Calculated properties

O₆SrTi₂Zn (C2/c, monoclinic) | HSE06 hybrid DFT | calculated band gap 5.02 eV